Computed values

CdHgTe2 (P3m1), at 1.5 GPa by revPBE+U -> volume 36.3 Å³ per atom
CsCl-type BeNi, ε_biax = +1.6% in the (001) plane by DFT (PBE) -> volume 9.1 Å³ per atom